Task: estimate the r²SCAN result for Nb5Ag [#65] ([001] axis strained uniaxially by -1.6%).
Answer: volume 18 Å³/atom

Task: estimate the PET-OMAD-S (machine-learned potential) result for BaAg2GeSe2Te2 [#42].
Answer: volume 29 Å³/atom

Task: estimate the GGA-PBEsol result for TaNbRuCo3 [R3m] (+1.6% biaxial strain in the (11-20) plane).
Answer: volume 13 Å³/atom

Task: estimate the r²SCAN result for MoIr2Co [#63] (biaxially strained by +0.75% in the (001) plane).
Answer: volume 14 Å³/atom